First-principles data

We ran MACE-MPA-0 (machine-learned potential) on Hf<sub>2</sub>CSi in R-3m (under an applied pressure of 2 GPa) and found that its volume is 15.4 Å³/atom.